{"compound": "InGaZnO4 (amorphous)", "system": "Ga atom (with a share of the trapped electrons; neighbours O at 1.92, 1.93 and 1.96 Å; nearest metal Zn at 2.49 Å; 1.6 Å from the defect) at an O vacancy holding one H (charge -1; as H on metal; the missing O was bonded to 2 Ga and 1 Zn; nearest metals Ga at 1.6 Å, Zn at 1.6 Å, Ga at 1.9 Å, Zn at 3.6 Å and Ga at 3.8 Å)", "method": "DFT (r2SCAN)", "remark": "not checked against measurements; a learned potential made the glass; metals trap two of the electrons, and in HSE06 such forms are almost never as stable as charge +1; includes a lasting rearrangement of the glass; without the cell's charged background, about 0.2 eV higher per unit of positive charge; with the core hole its sign may differ", "ΔE_B(Ga 1s, initial state) with respect to the pristine-film Ga average [eV]": 0.01, "Ga 1s binding energy shift in the initial-state approximation, relative to the same atom without the defect [eV]": -0.10}